formula; symmetry; method; result
TbTe3; Cmcm; r2SCAN+rVV10; "ε2 at 0.5 eV excluding the intraband (Drude) term 26; ε2 at 0.75 eV excluding the intraband (Drude) term 32; ε2 at 1 eV excluding the intraband (Drude) term 14; ε2 at 1.25 eV excluding the intraband (Drude) term 6.8; ε2 at 1.5 eV excluding the intraband (Drude) term 4.2; ε2 at 2 eV excluding the intraband (Drude) term 2.2"
intermetallic Ca2Mg3Pt2In; Cm, monoclinic; r²SCAN; "ε2 at 3 eV excluding the intraband (Drude) term 8.8; ε2 at 5 eV excluding the intraband (Drude) term 3.5"
manganese titanium silicide (Mn2TiSi); Fm-3m, cubic; r²SCAN; "ε2 at 0.5 eV excluding the intraband (Drude) term 28; ε2 at 0.75 eV excluding the intraband (Drude) term 22; ε2 at 1 eV excluding the intraband (Drude) term 17; ε2 at 1.25 eV excluding the intraband (Drude) term 14; ε2 at 1.5 eV excluding the intraband (Drude) term 15; ε2 at 2 eV excluding the intraband (Drude) term 27"
intermetallic Ta4Rh5Zn; P4/mmm, tetragonal; r²SCAN; "ε2 at 3 eV excluding the intraband (Drude) term 17; ε2 at 5 eV excluding the intraband (Drude) term 11"